At the HSE06 level, BaSrCa4F12 in C2/m (remark: doubtful: it includes the strain energy of another functional's geometry) shows an alloy formation enthalpy from the Immm parent compounds BaCa₂F₆ and SrCa₂F₆ of 2.487 meV atom⁻¹.